Simulation summary

Calculations on K2BaMoWO8 [R3m] with r2SCAN-L (remark: doubtful) yield an electron effective mass m* of 5.57 m_0.